DFT results

formula & symmetry & method & resistivity ρ at 300 K [micro-ohm cm] \\
\hline
Rh-Pd compound RhPd & No. 164 & DFT-PBEsol & 13.4 \\